First-principles data

Compound; Space group; System; Functional; Lowest optical phonon at the zone centre (negative if imaginary) [cm⁻¹]
SnGeSe₄; C2/m; +0.75% biaxial strain in the (100) plane; BEEF-vdW; 64.18